DFT results

r²SCAN+rVV10 run on AlBiBa2Te5 in #36 finished: electron effective mass m* = 0.34 m_0
r2SCAN run on ZnIr2Ta in #47 finished: free-carrier plasma energy without interband screening = 6.09 eV, smallest principal Drude plasma energy ħω_p = 3.13 eV, lowest plasmon energy ħω_pl = 14.72 eV, solar absorptance at zero transmittance = 43 %, daylight transmission at 10 nm thickness = 20 %, hyperbolic spectral bandwidth Δ(ħω) = 0.39 eV
r²SCAN with spin–orbit coupling run on BiAgFr2F6 in #225 finished: r²SCAN energy gap with spin-orbit interaction = 2.84 eV
r2SCAN run on PtLu3 in #62 finished: net magnetic moment μ = 0.06 μB/atom
r2SCAN run on Sn4CuIr2 in #166 finished: Im ε_inter at ħω = 0.5 eV = 54, Im ε_inter at ħω = 0.75 eV = 38, Im ε_inter at ħω = 1 eV = 27, Im ε_inter at ħω = 1.25 eV = 22, Im ε_inter at ħω = 1.5 eV = 19, Im ε_inter at ħω = 2 eV = 17
HSE06 run on CaMoB2O6 in #15 finished: maximum absolute site-projected moment within Mo spheres = 1.13 Bohr magnetons
r2SCAN run on Hf2MnCo3 in R-3m finished: elastic tensor component C11 = 292 GPa, elastic tensor component C12 = 109 GPa, elastic tensor component C13 = 96.2 GPa, elastic tensor component C33 = 271 GPa, elastic tensor component C44 = 66.7 GPa, elastic tensor component C14 = 21.6 GPa
r2SCAN run on ZnRu5Zr2B2 in #127 finished: n(B 2p) per atom summed over filled states = 2.4, centroid of the occupied B 2p PDOS (E_F = 0) = -3.94 eV
r2SCAN run on ScY14La in #123 finished: distance between the nearest yttrium and scandium atoms = 3.56 Å, shortest Y–Y bond length = 3.57 Å, distance between the nearest lanthanum and yttrium atoms = 3.62 Å
r2SCAN run on Cr8MgCu3Se16 in #160 finished: n(Cu 3d) per atom summed over filled states = 9.7, centroid of the occupied Cu 3d PDOS (E_F = 0) = -2.14 eV, n(Cr 3d) per atom summed over filled states = 4.7, centroid of the occupied Cr 3d PDOS (E_F = 0) = -2.11 eV, n(Se 4p) per atom summed over filled states = 4.7, centroid of the occupied Se 4p PDOS (E_F = 0) = -2.97 eV
r2SCAN run on NbMg2AcN4 in #31 finished: distance between the nearest niobium and nitrogen atoms = 1.94 Å, distance between the nearest magnesium and nitrogen atoms = 2.08 Å, distance between the nearest actinium and nitrogen atoms = 2.47 Å
r2SCAN run on Sn3PdLa in #107 finished: n(La 5d) per atom summed over filled states = 2.0, centroid of the occupied La 5d PDOS (E_F = 0) = -2.69 eV, n(La 4f) per atom summed over filled states = 0.2, centroid of the occupied La 4f PDOS (E_F = 0) = -1.28 eV, n(Pd 4d) per atom summed over filled states = 9.3, centroid of the occupied Pd 4d PDOS (E_F = 0) = -3.97 eV
r2SCAN run on Pt4Mg7La3 in #12 finished: ρλ along the worst axis = 33.7 ×10⁻¹⁶ Ω m²
r²SCAN shifted to the HSE06 gap run on Hf2ON2 in P1 finished: refractive index at 589 nm for light polarized at 53° to a = 2.55, principal refractive index at 589 nm (40° from b) = 2.58, refractive index at 39° from [001] at a wavelength of 589 nm = 2.59
r2SCAN run on Sn2Ga2Sc5 in #64 finished: mean atomic volume = 22.2 Å3/atom
r²SCAN+rVV10 run on Rb5V2S6 in C2/c finished: convex hull distance ΔE_hull = 0.0 meV atom⁻¹, cohesive energy per atom = 3.86 eV per atom, D_calc = 2.86 g/cc
r2SCAN run on La2MnRhSi4 in Amm2 finished: density of states at the Fermi energy = 0.43 per eV per atom
r2SCAN run on Ga2Cu3La2 in #12 finished: mean net atomic charge of La from Bader analysis = 1.44 e, mean net atomic charge of Cu from Bader analysis = -0.53 e, mean net atomic charge of Ga from Bader analysis = -0.65 e
r2SCAN run on Zn2Ni3La in #191 finished: heat of formation = -0.34 eV per atom
r2SCAN run on Zr4Fe2N in Fd-3m finished: mean atomic volume = 16.4 Å3/atom
r2SCAN run on In4Ag3PtBa2 in #115 finished: reflectivity at 450 nm = 54 %, reflectivity at 550 nm = 65 %, reflectivity at 633 nm = 68 %, reflectivity at 650 nm = 69 %
r2SCAN run on NiTi2 in #227 (remark: metallic, and in good metals electrons carry most of the heat) finished: K/G = 3.00, longitudinal acoustic velocity = 6.15 km s⁻¹, speed of sound (transverse waves) = 2.96 km s⁻¹, average elastic wave velocity v_m = 3.32 km s⁻¹, Debye characteristic temperature = 403 K, minimum lattice thermal conductivity = 1.1 W/m·K
r²SCAN shifted to the HSE06 gap run on Li3Mg5GeSb3 in R3m finished: ordinary refractive index at 589 nm = 3.87, n (E ∥ c, λ = 589 nm) = 3.63
r2SCAN run on Ga3AuZr2 in #8 finished: bulk modulus K = 130 GPa